Calculated properties

bare Co(0001) slab, surface Co atom (bonded to 9 Co, and to C of the adsorbate; 0.2 Å above the adsorbate-free surface's top heavy atom; one of 2 alike) beside intact adsorbed Mo(CO)6, θ = 1.19 nm⁻² by PBEsol ΔSCF on r2SCAN+rVV10 geometries (remark: its lab check passed, but had no case like this; at best metastable, as a reacted form is lower; about the mean of a spin-split line) -> core-level Co 2p3/2 binding-energy shift (relative to the substrate's own line) -0.12 eV